First-principles data

compound; space group; case; method; remark; result
ordered Hf0.25Zr0.25Ti0.5S2; Pm; (001) in-plane biaxial strain of -2.4%; GFN1-xTB (tight binding); doubtful: it relaxed to a cell whose proportions differ from the given one's by over 8%; "hole effective mass (harmonic mean over directions) 0.806 mₑ; strain-induced change in total energy 9.283 meV/atom; average in-plane stress (tensile positive) -3.469 GPa"
Ag5SbS4; Cmc21; +1% biaxial strain in the (010) plane; PBEsol; -; "hole effective mass (harmonic mean over directions) 2.156 mₑ; strain-induced change in total energy 0.622 meV/atom; average in-plane stress (tensile positive) 0.531 GPa"
SnSi4Ge5; I-4; +1% uniaxial strain along [001]; AM05; -; hole effective mass (harmonic mean over directions) 0.126 mₑ
ordered Ba0.5Sr0.5ZrO3; Amm2; -1.2% uniaxial strain parallel to [001]; PBEsol; doubtful; hole effective mass (harmonic mean over directions) 1.269 mₑ
alpha-selenium(I) bromide; -; -; r2SCAN; doubtful; hole effective mass (harmonic mean over directions) 1.431 mₑ
ordered Zn2Ge0.5Si0.5O4; I-4; -; PBEsol; doubtful; hole effective mass (harmonic mean over directions) 3.056 mₑ
SrPbTi2O6; P4/mmm; (001) in-plane biaxial strain of +1%; PBE; doubtful; hole effective mass (harmonic mean over directions) 1.725 mₑ
LiNa2CuTe2; P-6m2; -; PBEsol; doubtful; hole effective mass (harmonic mean over directions) 0.173 mₑ
SnGePCl; -; two-dimensional crystal, isotropic in-plane strain of +1.5%; PBEsol; -; "hole effective mass (harmonic mean over directions) 0.317 mₑ; strain-induced change in total energy 1.711 meV/atom; avg. in-plane σ2D (tension > 0) 1.009 N/m"
Rb2CsScF6; I4/m; (110) in-plane biaxial strain of +2.4%; r2SCAN; doubtful; hole effective mass (harmonic mean over directions) 3.501 mₑ
brannerite-type CdV2O6; C2/m; +3% biaxial strain in the (010) plane, other dimensions held; r2SCAN+rVV10; -; hole effective mass (harmonic mean over directions) 1.333 mₑ
ordered AlAs0.25Sb0.75; I-42m; (001) in-plane biaxial strain of +2.4%; SCAN; -; "hole effective mass (harmonic mean over directions) 0.185 mₑ; strain-induced change in total energy 8.875 meV/atom; average in-plane stress (tensile positive) 2.108 GPa"
Na2SnCl6 (sodium chlorostannate); Fm-3m; -; TPSS; doubtful; hole effective mass (harmonic mean over directions) 1.557 mₑ
Ba3CaTa2O9; P63/mmc; -; PBEsol; -; hole effective mass (harmonic mean over directions) 2.679 mₑ
HgZn2S3; P3m1; (0001) in-plane biaxial strain of -0.5%; PBEsol; -; "hole effective mass (harmonic mean over directions) 0.291 mₑ; strain-induced change in total energy 0.474 meV/atom; average in-plane stress (tensile positive) -0.593 GPa"
palmierite-type Sr3P2O8; -; (0001) in-plane biaxial strain of +0.8%; LDA; -; "hole effective mass (harmonic mean over directions) 1.859 mₑ; strain-induced change in total energy 0.768 meV/atom; average in-plane stress (tensile positive) 1.586 GPa"
BeSeO4 (beryllium selenate); I-4; fixed BeSO4 cell; LAK; doubtful; hole effective mass (harmonic mean over directions) 2.565 mₑ
YAlO3 (yttrium monoaluminate); Imma; -; PBEsol; -; hole effective mass (harmonic mean over directions) 0.984 mₑ
ordered W0.5Mo0.5O3; P21/m; -2% uniaxial strain parallel to [001]; rev-vdW-DF2; -; "hole effective mass (harmonic mean over directions) 1.769 mₑ; strain-induced change in total energy 0.810 meV/atom; uniaxial stress (tension positive) -0.594 GPa"
GaS (gallium monosulfide); -; two-dimensional crystal, isotropic in-plane strain of +1.5%; PBEsol; doubtful; hole effective mass (harmonic mean over directions) 2.701 mₑ
ordered Sn0.5Si0.5C; P3m1; (0001) in-plane biaxial strain of -1.2%; PBE; -; "hole effective mass (harmonic mean over directions) 0.471 mₑ; strain-induced change in total energy 5.378 meV/atom; average in-plane stress (tensile positive) -5.048 GPa"
Sr2TiSnO6; I4/m; -; PBEsol; doubtful; hole effective mass (harmonic mean over directions) 1.769 mₑ
AgReO4 (silver(I) perrhenate); I41/a; (100) in-plane biaxial strain of +3.6%; WC; doubtful; hole effective mass (harmonic mean over directions) 2.236 mₑ
Zr3TiO8; I-42m; +1.5% biaxial strain in the (001) plane; r2SCAN; doubtful; hole effective mass (harmonic mean over directions) 1.749 mₑ
In3GaAl2N6; Cm; -; r2SCAN; -; hole effective mass (harmonic mean over directions) 0.424 mₑ
Mg6ZnO7; R-3m; (11-20) in-plane biaxial strain of +0.5%; PBE; -; "hole effective mass (harmonic mean over directions) 1.671 mₑ; strain-induced change in total energy 0.456 meV/atom; average in-plane stress (tensile positive) 1.745 GPa"
GaSc2H9; P-3m1; -; revPBE; -; hole effective mass (harmonic mean over directions) 0.707 mₑ
Sr2GaNbN4; P4mm; -; r2SCAN; -; hole effective mass (harmonic mean over directions) 0.729 mₑ
2H-YCuO2; P63/mmc; P = 6 GPa; PBEsol; doubtful; hole effective mass (harmonic mean over directions) 6.223 mₑ
hexagonal perovskite caesium magnesium chloride; -; +1.5% [0001] uniaxial strain, lateral dimensions fixed; PBEsol; -; hole effective mass (harmonic mean over directions) 2.340 mₑ
α-GaPO4; P3121; +1.5% biaxial strain in the (0001) plane; PBEsol; doubtful: the differences between the cells may be largely numerical noise or rounding; hole effective mass (harmonic mean over directions) 5.411 mₑ
CsSbO2; C2/c; -; PBEsol; doubtful; hole effective mass (harmonic mean over directions) 3.144 mₑ